Relaxed structures from a DFT study of interstitial O near the interface of monoclinic ZrO2(001) on amorphous SiO2

They can include metastable forms and reference structures, such as a clean host or a free molecule. Learned potentials proposed many of the starting structures, and made any amorphous part.

A periodic cell (O179Si39Zr50, charge -1, net moment 1 μB), relaxed in r2SCAN:
268
Lattice="11.5549 0 0 0.1303 11.6515 0 0 0 26.6745" pbc="T T T"
O 10.611 1.871 0.101
O 0.558 4.14 0.053
O 2.923 8.729 0.114
O 8.037 8.915 0.092
O 3.499 11.437 0.06
O 1.202 6.824 0.22
O 6.252 4.213 0.294
O 2.817 2.32 0.488
O 9.762 5.382 0.523
O 0.617 9.414 0.513
O 7.527 0.286 0.614
Zr 5.76 11.505 0.667
O 5.493 7.089 0.79
Zr 3.564 6.844 1.024
Zr 10.103 9.104 0.993
Zr 0.819 2.279 1.239
Zr 7.859 4.548 1.237
Zr 9.216 0.811 1.406
Zr 4.808 3.232 1.38
Zr 0.166 5.656 1.597
Zr 2.464 10.213 1.566
Zr 6.895 8.065 1.674
O 1.238 0.351 1.784
O 8.409 2.734 1.804
O 3.696 4.936 1.77
O 5.951 9.837 1.895
O 10.772 7.453 2.025
O 5.539 1.487 2.355
O 10.232 10.807 2.417
O 7.832 6.242 2.465
O 0.946 3.84 2.555
O 3.349 8.474 2.601
O 10.93 1.784 2.748
O 8.719 8.759 2.735
O 6.377 4.07 2.83
O 1.781 6.353 2.807
O 3.938 11.087 2.781
O 3.585 2.893 3.23
O 10.438 5.199 3.232
O 8.22 0.593 3.296
O 1.283 9.852 3.279
O 5.961 7.677 3.512
Zr 0.249 0.043 3.687
Zr 7.24 2.355 3.718
Zr 2.693 4.682 3.733
Zr 9.615 7.071 3.748
Zr 4.922 9.469 3.784
Zr 4.043 1.099 4.042
Zr 8.774 10.422 4.122
Zr 10.979 3.421 4.169
Zr 6.411 5.769 4.187
Zr 1.834 8.042 4.161
O 1.991 0.815 4.432
O 8.963 3.11 4.504
O 4.406 5.452 4.504
O 6.754 10.137 4.491
O 11.368 7.637 4.6
O 5.939 1.372 5.053
O 1.349 3.715 5.118
O 8.315 6.027 5.129
O 10.665 10.689 5.074
O 3.716 8.367 5.197
O 11.282 1.526 5.35
O 6.701 3.854 5.412
O 2.144 6.181 5.43
O 9.083 8.496 5.412
O 4.462 10.859 5.379
O 3.654 2.133 5.916
O 1.415 9.121 5.934
O 10.609 4.487 5.956
O 8.383 11.433 5.958
O 6.046 6.702 6.076
Zr 1.638 1.793 6.325
Zr 8.583 4.137 6.387
Zr 4.005 6.457 6.434
Zr 10.986 8.745 6.4
Zr 6.374 11.092 6.353
Zr 10.016 0.47 6.745
Zr 5.392 2.812 6.75
Zr 0.812 5.17 6.8
Zr 7.803 7.449 6.83
Zr 3.174 9.783 6.798
O 9.047 2.285 7.113
O 2.225 11.6 7.087
O 4.468 4.625 7.188
O 6.835 9.251 7.154
O 11.497 6.999 7.281
O 6.287 1.108 7.696
O 1.696 3.449 7.737
O 11.009 10.417 7.696
O 8.668 5.754 7.788
O 4.077 8.077 7.818
O 0.147 1.357 7.952
O 7.114 3.701 8.036
O 4.878 10.647 7.988
O 2.519 6.011 8.078
O 9.489 8.299 8.112
O 8.948 0.15 8.579
O 4.33 2.49 8.576
O 11.262 4.835 8.574
O 2.053 9.429 8.554
O 6.73 7.134 8.72
Zr 1.137 11.276 8.945
Zr 8.019 1.959 8.955
Zr 3.395 4.297 9.037
Zr 5.767 8.94 9.017
Zr 10.395 6.644 9.157
Zr 4.784 0.66 9.365
Zr 0.222 3.023 9.381
Zr 9.524 9.976 9.444
Zr 7.195 5.31 9.472
Zr 2.56 7.675 9.52
O 2.783 0.273 9.735
O 9.747 2.651 9.77
O 7.522 9.624 9.801
O 5.184 4.947 9.942
O 0.592 7.245 10.015
O 6.709 0.909 10.317
O 11.399 10.3 10.297
O 2.085 3.256 10.351
O 9.03 5.609 10.43
O 0.523 1.106 10.524
O 4.509 7.848 10.466
O 7.436 3.403 10.621
O 5.255 10.352 10.589
O 2.911 5.703 10.678
O 9.876 8.093 10.87
O 4.425 1.679 11.148
O 11.395 4.257 11.113
O 2.185 8.963 11.181
O 9.074 11.115 11.209
Zr 2.353 1.214 11.627
Zr 9.355 3.777 11.62
O 6.79 6.224 11.603
Zr 4.799 5.986 11.717
Zr 7.164 10.573 11.7
Zr 10.707 0.22 11.889
Zr 6.262 2.248 11.89
Zr 0.206 8.431 11.864
Zr 3.96 9.535 11.997
Zr 1.597 4.681 12.058
O 10.504 2.264 12.315
Zr 8.539 7.131 12.45
O 3.196 11.254 12.386
O 7.659 8.878 12.472
O 1.539 6.957 12.645
O 5.141 3.855 12.672
O 2.602 2.935 12.884
O 11.292 10.115 12.877
O 7.15 0.681 13.038
O 0.842 0.514 13.116
O 7.997 2.927 13.072
O 9.457 5.121 13.125
O 4.086 7.75 13.101
O 5.562 10.542 13.184
O 3.362 5.424 13.309
O 10.635 7.228 13.341
O 9.673 0.829 13.649
Si 4.04 3.082 13.629
O 4.759 1.56 13.723
O 0.482 4.853 13.674
Si 2.796 6.905 13.666
Si 8.281 1.552 13.906
Si 10.715 5.694 14.005
O 1.654 9.537 14.213
Si 0.713 10.974 14.249
Si 5.166 11.647 14.307
O 8.093 6.962 14.43
O 3.936 10.953 15.047
O 3.852 3.534 15.129
O 2.403 7.265 15.198
O 10.918 10.778 15.198
O 1.43 0.107 15.508
O 6.047 0.206 15.547
O 7.982 1.799 15.489
O 10.542 5.437 15.602
Si 1.671 8.663 15.6
O 9.089 8.952 15.826
Si 8.226 7.577 15.896
O 0.142 8.466 16.069
Si 10.517 9.598 16.183
Si 2.827 11.083 16.198
Si 6.719 1.371 16.424
O 6.759 7.874 16.496
Si 4.416 3.561 16.624
O 5.772 2.669 16.701
O 2.479 9.555 16.689
O 4.628 5.125 16.951
O 8.897 6.642 17.076
Si 10.246 5.763 17.155
O 3.283 0.294 17.429
O 3.249 2.96 17.564
O 4.524 7.72 17.705
O 10.437 10.165 17.687
O 11.493 6.585 17.78
Si 6.03 8.337 17.841
O 7.102 0.732 17.861
Si 4.084 6.191 18.043
O 6.237 9.929 17.96
O 10.091 4.519 18.232
O 2.493 6.083 18.213
Si 2.928 1.58 18.332
O 1.374 1.517 18.744
Si 6.994 11.081 18.812
Si 1.068 6.378 18.902
O 6.603 7.723 19.246
Si 10.078 10.557 19.191
O 4.841 5.758 19.409
O 8.46 10.645 19.379
O 10.671 0.301 19.565
O 3.92 1.565 19.596
Si 10.742 4.296 19.73
O 0.581 5.13 19.814
O 1.2 7.717 19.777
Si 0.275 1.362 19.923
O 5.965 11.385 20.03
O 11.064 2.764 20.084
Si 6.09 6.479 20.133
O 10.728 9.427 20.165
O 7.325 5.469 20.342
O 1.754 10.145 20.539
Si 0.649 8.944 20.637
Si 4.76 0.742 20.691
O 9.758 4.815 20.912
O 1.094 0.926 21.276
O 5.694 1.797 21.474
Si 8.299 5 21.546
O 5.512 6.9 21.599
Si 2.154 11.282 21.643
O 3.75 11.625 21.589
O 7.71 3.577 22.122
O 5.214 4.282 22.078
O 0.545 8.507 22.194
Si 6.195 3.026 22.369
Si 5.074 5.782 22.685
O 8.314 6.17 22.699
O 1.727 10.668 23.102
O 3.586 5.926 23.235
Si 0.764 9.4 23.517
O 6.052 2.468 23.892
O 6.063 5.906 23.962
Si 7.483 6.648 24.028
O 10.894 9.903 24.065
O 7.251 8.228 24.279
O 10.232 0.713 24.394
O 1.747 4.697 24.426
O 11.345 3.017 24.475
O 8.39 10.501 24.549
O 3.548 1.467 24.629
Si 3.249 5.213 24.66
O 1.38 8.475 24.681
O 10.839 5.555 24.807
Si 4.834 2.453 24.935
Si 9.912 10.875 24.875
O 4.196 3.929 24.992
Si 0.356 4.395 25.119
Si 11.206 1.634 25.259
O 8.271 6.081 25.331
Si 7.386 9.48 25.328
O 1.149 1.073 25.698
O 3.47 6.233 25.837
Si 9.809 6.28 25.821
O 6.048 10.265 25.752
Si 2.78 1.111 26.017
O 10.25 7.793 26.058
Si 1.421 8.309 26.278
O 5.287 1.864 26.391
O 10.065 10.879 26.492

A periodic cell (O179Si39Zr50, charge -1, net moment 1 μB), relaxed in r2SCAN:
268
Lattice="11.5549 0 0 0.1303 11.6515 0 0 0 26.6745" pbc="T T T"
O 0.561 4.124 0.049
O 10.613 1.85 0.098
O 2.909 8.714 0.092
O 8.026 8.915 0.101
O 3.494 11.419 0.059
O 1.191 6.807 0.2
O 6.221 4.202 0.297
O 2.801 2.298 0.485
O 9.753 5.352 0.536
O 0.604 9.388 0.494
O 7.517 0.268 0.611
Zr 5.743 11.492 0.676
O 5.481 7.069 0.777
Zr 3.551 6.824 0.998
Zr 10.09 9.084 0.987
Zr 0.811 2.253 1.244
Zr 7.835 4.526 1.232
Zr 9.203 0.792 1.401
Zr 4.782 3.217 1.391
Zr 0.15 5.634 1.595
Zr 2.441 10.185 1.556
Zr 6.875 8.046 1.673
O 1.219 0.325 1.785
O 8.39 2.712 1.801
O 3.662 4.92 1.76
O 5.922 9.812 1.888
O 10.75 7.427 2.021
O 5.513 1.459 2.358
O 10.209 10.78 2.406
O 7.807 6.214 2.465
O 0.92 3.812 2.558
O 3.32 8.441 2.583
O 8.697 8.729 2.73
O 10.912 1.754 2.757
O 6.351 4.04 2.829
O 1.745 6.324 2.814
O 3.907 11.055 2.782
O 3.551 2.865 3.231
O 10.417 5.166 3.239
O 8.196 0.564 3.286
O 1.255 9.818 3.272
O 5.933 7.645 3.506
Zr 0.221 0.008 3.692
Zr 7.206 2.317 3.715
Zr 2.65 4.65 3.74
Zr 9.581 7.035 3.742
Zr 4.885 9.433 3.78
Zr 4.004 1.065 4.043
Zr 8.741 10.393 4.114
Zr 10.948 3.388 4.179
Zr 6.375 5.736 4.187
Zr 1.797 8.009 4.155
O 1.956 0.772 4.442
O 8.933 3.062 4.517
O 4.368 5.416 4.499
O 6.717 10.109 4.478
O 11.332 7.6 4.596
O 5.899 1.337 5.043
O 1.313 3.672 5.129
O 8.281 5.986 5.133
O 10.629 10.65 5.069
O 3.672 8.328 5.187
O 11.253 1.485 5.376
O 6.665 3.812 5.408
O 2.098 6.129 5.442
O 9.042 8.456 5.402
O 4.422 10.818 5.378
O 3.612 2.084 5.919
O 1.369 9.073 5.935
O 8.343 11.405 5.943
O 10.573 4.435 5.978
O 6.002 6.651 6.074
Zr 6.332 11.048 6.347
Zr 1.603 1.742 6.352
Zr 8.542 4.087 6.394
Zr 3.96 6.405 6.433
Zr 10.943 8.681 6.399
Zr 9.976 0.42 6.749
Zr 5.352 2.773 6.745
Zr 0.774 5.102 6.829
Zr 7.76 7.405 6.825
Zr 3.124 9.741 6.797
O 9.038 2.253 7.148
O 6.775 9.197 7.131
O 2.172 11.55 7.107
O 4.413 4.576 7.189
O 11.432 6.92 7.279
O 6.231 1.065 7.674
O 10.956 10.359 7.695
O 1.648 3.381 7.757
O 8.629 5.701 7.8
O 4.018 8.025 7.808
O 0.095 1.284 8.014
O 7.07 3.649 8.031
O 4.823 10.597 7.985
O 2.471 5.95 8.091
O 9.433 8.243 8.082
O 8.873 0.085 8.546
O 4.277 2.445 8.571
O 11.221 4.746 8.648
O 1.994 9.371 8.552
O 6.694 7.086 8.72
Zr 7.968 1.896 8.958
Zr 5.709 8.882 9.009
Zr 1.07 11.207 8.988
Zr 3.338 4.239 9.051
Zr 10.308 6.566 9.15
Zr 4.716 0.616 9.35
Zr 0.139 2.926 9.448
Zr 9.46 9.919 9.406
Zr 7.15 5.254 9.488
Zr 2.51 7.618 9.51
O 2.702 0.225 9.752
O 7.453 9.595 9.761
O 9.691 2.502 9.882
O 5.127 4.912 9.934
O 0.538 7.137 9.985
O 6.62 0.867 10.268
O 11.33 10.195 10.295
O 2.026 3.193 10.372
O 4.451 7.796 10.447
O 8.994 5.491 10.455
O 7.387 3.342 10.588
O 5.185 10.31 10.583
O 0.422 0.996 10.664
O 2.848 5.641 10.71
O 9.774 7.99 10.809
O 4.329 1.624 11.135
O 9.023 11.045 11.149
O 2.13 8.909 11.166
O 11.329 3.976 11.288
Zr 2.297 1.201 11.627
O 6.736 6.154 11.604
Zr 9.248 3.624 11.698
Zr 4.738 5.95 11.723
Zr 7.108 10.526 11.675
Zr 0.122 8.313 11.796
Zr 6.196 2.23 11.862
Zr 3.879 9.538 11.976
Zr 10.756 11.599 12.035
Zr 1.546 4.627 12.105
Zr 8.485 7.072 12.438
O 7.554 8.793 12.413
O 3.047 11.223 12.438
O 5.03 3.858 12.604
O 9.801 1.87 12.724
O 1.48 6.948 12.686
O 7.193 0.671 12.847
O 11.172 9.867 12.842
O 2.549 2.906 12.936
O 7.716 2.954 13.107
O 4.035 7.769 13.082
O 9.378 4.993 13.167
O 5.501 10.571 13.174
O 0.709 0.634 13.285
O 10.566 7.099 13.261
O 3.306 5.446 13.371
Si 4.014 3.071 13.626
Si 8.444 1.502 13.693
O 4.753 1.559 13.696
O 0.441 4.806 13.718
Si 2.749 6.94 13.682
O 9.208 11.51 13.788
Si 10.638 5.607 14.003
Si 5.096 0.031 14.319
O 1.69 9.894 14.384
O 8.17 7.009 14.455
Si 0.937 11.366 14.592
O 3.904 3.531 15.13
O 2.37 7.465 15.176
O 4.061 11.049 15.218
O 8.258 1.799 15.336
O 11.025 11.096 15.268
O 6.232 0.289 15.422
O 10.464 5.38 15.605
Si 1.689 8.861 15.649
O 9.136 9.154 15.659
O 1.664 0.411 15.802
Si 8.364 7.729 15.866
O 0.144 8.694 16.082
Si 10.514 9.818 16.135
Si 6.968 1.449 16.263
Si 3.016 11.181 16.419
O 6.014 2.765 16.519
O 6.913 7.942 16.531
Si 4.619 3.601 16.559
O 2.516 9.669 16.806
O 4.764 5.184 16.864
Si 10.367 5.864 17.137
O 9.165 6.939 17.075
O 3.535 2.978 17.58
O 0.219 6.533 17.583
O 10.35 10.344 17.64
O 3.498 0.306 17.689
O 7.252 0.807 17.736
O 4.676 7.764 17.712
Si 6.177 8.399 17.872
Si 4.261 6.215 18.011
O 6.384 9.993 17.962
O 10.127 4.718 18.305
O 2.684 6.111 18.279
Si 3.109 1.694 18.441
O 1.526 1.678 18.747
Si 1.215 6.442 18.841
Si 7.09 11.219 18.756
Si 10.133 10.718 19.176
O 5.063 5.73 19.329
O 6.724 7.784 19.288
O 8.529 10.845 19.437
O 10.806 0.43 19.504
O 1.24 7.837 19.641
O 3.987 1.783 19.782
Si 10.829 4.427 19.769
O 0.657 5.278 19.822
Si 0.405 1.484 19.904
O 5.999 11.541 19.911
O 11.189 2.886 20.062
Si 6.222 6.503 20.137
O 10.804 9.557 20.096
O 7.467 5.52 20.39
O 1.834 10.217 20.503
Si 0.713 9.032 20.564
Si 4.848 0.819 20.74
O 9.874 4.864 21.008
O 1.199 0.998 21.257
O 5.85 1.752 21.59
Si 8.401 5.039 21.618
O 5.544 6.88 21.573
Si 2.23 11.331 21.63
O 3.837 11.642 21.589
O 5.281 4.256 22.055
O 0.595 8.56 22.115
O 7.796 3.619 22.192
Si 6.287 3.043 22.432
Si 5.101 5.756 22.654
O 8.374 6.205 22.77
O 1.762 10.696 23.072
O 3.605 5.882 23.189
Si 0.789 9.422 23.47
O 6.073 5.886 23.943
O 6.101 2.531 23.966
O 10.911 9.913 24.014
Si 7.478 6.646 24.067
O 7.223 8.219 24.308
O 10.227 0.705 24.39
O 1.725 4.735 24.409
O 11.367 2.997 24.471
O 8.399 10.474 24.537
O 3.57 1.456 24.63
Si 3.242 5.215 24.632
O 1.374 8.481 24.646
O 10.799 5.516 24.811
Si 9.922 10.857 24.856
Si 4.839 2.462 24.956
O 4.161 3.922 24.995
Si 0.351 4.386 25.117
Si 11.211 1.615 25.255
Si 7.381 9.482 25.337
O 8.233 6.066 25.386
O 1.153 1.042 25.682
O 6.045 10.274 25.748
O 3.472 6.252 25.792
Si 9.788 6.253 25.836
Si 2.782 1.093 26.01
O 10.231 7.769 26.051
Si 1.409 8.292 26.248
O 5.272 1.858 26.412
O 10.07 10.853 26.474

A periodic cell (O179Si39Zr50, charge +2, net moment 2 μB), relaxed in HSE06:
268
Lattice="11.5549 0 0 0.1303 11.6515 0 0 0 26.6745" pbc="T T T"
O 0.561 4.099 0.095
O 2.917 8.68 0.128
O 8.044 8.877 0.124
O 3.5 11.399 0.108
O 10.619 1.831 0.168
O 1.197 6.795 0.228
O 6.278 4.144 0.359
O 2.839 2.278 0.549
O 0.626 9.372 0.524
O 9.756 5.341 0.553
O 7.54 0.261 0.676
Zr 5.789 11.465 0.655
O 5.492 7.063 0.846
Zr 3.566 6.804 1.017
Zr 10.12 9.056 0.996
Zr 0.837 2.234 1.266
Zr 7.877 4.495 1.283
Zr 9.229 0.767 1.447
Zr 4.813 3.188 1.401
Zr 0.17 5.619 1.599
Zr 2.465 10.168 1.571
Zr 6.905 8.035 1.685
O 1.245 0.303 1.835
O 3.718 4.898 1.817
O 8.429 2.69 1.886
O 5.955 9.797 1.924
O 10.777 7.401 2.062
O 5.549 1.47 2.406
O 7.839 6.206 2.494
O 10.244 10.775 2.473
O 0.951 3.809 2.581
O 3.35 8.445 2.619
O 10.965 1.743 2.799
O 1.787 6.313 2.819
O 8.739 8.721 2.758
O 3.934 11.038 2.819
O 6.412 4.033 2.881
O 8.234 0.54 3.343
O 3.586 2.844 3.264
O 10.44 5.139 3.259
O 1.287 9.799 3.302
O 5.985 7.639 3.542
Zr 7.249 2.296 3.728
Zr 2.701 4.632 3.714
Zr 9.621 7.014 3.738
Zr 0.391 11.634 3.698
Zr 4.93 9.417 3.769
Zr 4.05 1.048 4.041
Zr 1.831 7.993 4.143
Zr 8.799 10.375 4.136
Zr 10.988 3.372 4.178
Zr 6.418 5.731 4.185
O 2.002 0.758 4.47
O 4.415 5.409 4.524
O 6.781 10.095 4.52
O 8.984 3.009 4.599
O 11.372 7.586 4.626
O 5.94 1.309 5.087
O 1.34 3.642 5.14
O 10.677 10.614 5.134
O 8.313 5.961 5.156
O 3.706 8.297 5.201
O 11.292 1.442 5.398
O 6.723 3.779 5.441
O 2.139 6.094 5.438
O 9.094 8.427 5.422
O 4.481 10.776 5.389
O 3.667 2.059 5.942
O 10.622 4.434 5.987
O 1.425 9.044 5.952
O 8.414 11.405 6.01
O 6.051 6.644 6.097
Zr 1.657 1.724 6.307
Zr 6.4 11.035 6.322
Zr 8.604 4.067 6.382
Zr 4.014 6.396 6.388
Zr 11.002 8.678 6.377
Zr 5.404 2.756 6.731
Zr 10.051 0.397 6.783
Zr 0.824 5.094 6.781
Zr 7.804 7.398 6.798
Zr 3.188 9.714 6.763
O 2.221 11.514 7.109
O 4.47 4.56 7.181
O 6.848 9.188 7.163
O 9.182 2.272 7.299
O 11.471 6.899 7.295
O 6.346 1.065 7.724
O 1.694 3.395 7.747
O 8.682 5.715 7.803
O 4.093 8.025 7.818
O 11.031 10.34 7.771
O 0.182 1.275 7.989
O 7.153 3.639 8.042
O 4.914 10.596 7.97
O 2.537 5.958 8.06
O 9.494 8.251 8.09
O 2.059 9.34 8.537
O 4.36 2.43 8.569
O 11.241 4.723 8.647
O 8.999 0.074 8.671
O 6.779 7.096 8.745
Zr 1.179 11.164 8.921
Zr 8.01 1.86 8.952
Zr 3.42 4.238 8.984
Zr 5.803 8.886 8.987
Zr 10.338 6.547 9.066
Zr 4.822 0.587 9.296
Zr 0.252 2.926 9.359
Zr 7.206 5.249 9.443
Zr 2.631 7.594 9.446
Zr 9.531 9.854 9.454
O 2.83 0.183 9.703
O 7.535 9.65 9.807
O 5.212 4.907 9.915
O 0.579 7.165 9.98
O 9.792 2.164 10.229
O 6.689 0.846 10.327
O 2.067 3.228 10.309
O 9.064 5.424 10.415
O 4.5 7.8 10.437
O 0.614 1.058 10.475
O 11.387 10.257 10.469
O 7.501 3.308 10.568
O 2.927 5.625 10.629
O 5.25 10.297 10.568
O 9.851 8.012 10.768
O 4.403 1.628 11.08
O 2.175 8.928 11.098
O 11.351 3.892 11.265
O 9.137 10.96 11.355
Zr 10.484 0.574 11.533
Zr 2.444 1.192 11.501
O 6.799 6.179 11.603
Zr 0.224 8.288 11.609
Zr 9.299 3.759 11.69
Zr 4.792 5.952 11.659
Zr 7.144 10.582 11.693
Zr 6.207 2.268 11.827
Zr 3.903 9.561 11.93
Zr 1.588 4.624 12.022
O 1.507 6.893 12.448
O 7.591 8.862 12.448
O 2.996 11.219 12.402
O 5.014 3.871 12.514
Zr 8.464 7.134 12.502
O 0.35 0.34 12.942
O 7.289 0.777 12.928
O 2.551 2.884 12.868
O 9.678 1.861 12.984
O 7.624 3.204 13.126
O 9.476 5.11 13.142
O 3.973 7.814 13.056
O 5.512 10.659 13.107
O 10.63 7.263 13.223
O 3.313 5.444 13.259
Si 2.701 6.917 13.547
O 4.779 1.618 13.621
Si 4.007 3.12 13.576
O 0.488 4.905 13.621
Si 8.239 1.843 13.77
Si 10.735 5.756 13.98
O 1.146 9.628 13.977
Si 5.001 0.078 14.263
Si 0.519 11.156 14.298
O 8.129 7.021 14.449
O 10.581 10.873 14.876
O 2.09 7.354 14.976
O 3.825 11.139 14.958
O 3.919 3.582 15.07
O 6.052 0.263 15.45
O 8.108 1.743 15.374
Si 1.364 8.736 15.384
O 1.285 0.185 15.451
O 10.58 5.569 15.571
O 8.842 9.139 15.824
Si 8.183 7.649 15.93
O 11.038 2.502 15.952
O 11.429 8.646 15.967
Si 10.273 9.796 16.08
Si 2.725 11.128 16.116
O 0.534 3.021 16.159
Si 6.804 1.383 16.334
O 2.313 9.581 16.379
O 6.707 7.779 16.531
O 5.902 2.717 16.559
Si 4.509 3.567 16.569
O 4.664 5.121 16.94
Si 10.326 5.895 17.145
O 9.007 6.82 17.065
O 3.129 0.226 17.409
O 3.37 2.866 17.457
O 10.378 10.516 17.499
O 11.615 6.685 17.712
O 4.5 7.722 17.728
O 7.143 0.711 17.753
Si 6.012 8.323 17.876
O 6.283 9.912 17.922
Si 4.111 6.17 18.053
O 10.131 4.658 18.209
O 2.527 6.031 18.214
Si 2.95 1.568 18.308
O 1.411 1.614 18.745
Si 7.032 11.086 18.76
Si 1.129 6.433 18.896
Si 10.118 10.674 19.093
O 6.578 7.735 19.283
O 8.507 10.687 19.318
O 4.875 5.732 19.401
O 3.977 1.513 19.524
O 10.715 0.379 19.557
Si 10.752 4.379 19.721
O 0.566 5.238 19.822
O 1.308 7.773 19.754
Si 0.315 1.444 19.928
O 10.824 9.459 19.903
O 11.1 2.845 20.039
O 6.014 11.399 19.974
Si 6.086 6.473 20.163
O 7.327 5.478 20.366
O 1.781 10.212 20.506
Si 0.688 9.008 20.562
Si 4.801 0.733 20.664
O 9.75 4.833 20.903
O 1.134 0.981 21.268
O 5.723 1.795 21.44
Si 8.3 4.995 21.56
O 5.479 6.875 21.616
Si 2.18 11.322 21.632
O 3.78 11.647 21.567
O 7.717 3.57 22.135
O 5.221 4.256 22.103
O 0.484 8.607 22.122
Si 6.208 3.003 22.373
Si 5.071 5.753 22.706
O 8.323 6.155 22.718
O 1.739 10.685 23.079
O 3.588 5.873 23.272
Si 0.769 9.419 23.489
O 6.042 2.409 23.884
O 6.067 5.892 23.974
Si 7.49 6.62 24.04
O 10.919 9.905 24.1
O 7.262 8.198 24.308
O 10.231 0.694 24.462
O 11.332 2.988 24.528
O 1.764 4.628 24.472
O 8.407 10.466 24.587
O 3.549 1.421 24.672
Si 3.265 5.146 24.684
O 1.38 8.477 24.661
Si 4.845 2.398 24.947
O 10.862 5.528 24.851
Si 9.923 10.85 24.915
O 4.219 3.876 25.038
Si 0.366 4.358 25.155
Si 11.205 1.613 25.316
O 8.28 6.05 25.343
Si 7.406 9.44 25.348
O 1.156 1.081 25.782
Si 9.807 6.235 25.844
O 6.074 10.233 25.787
O 3.477 6.159 25.874
Si 2.797 1.081 26.065
O 10.25 7.746 26.111
Si 1.419 8.275 26.259
O 5.293 1.811 26.416
O 10.061 10.837 26.541
